Computed values

calcite-type VBO$_{3}$ was studied in HSE06+D3, where its calculated smallest direct gap equals 2.87 eV.